{"compound": "Y3Sc4N7", "space_group": "C2/m", "system": "C2/m order with 43% unlike pairs", "method": "LAK", "remark": "doubtful: it includes the strain energy of another functional's geometry", "energy relative to the C2/m ordering with 48% unlike pairs [meV per atom]": -0.911}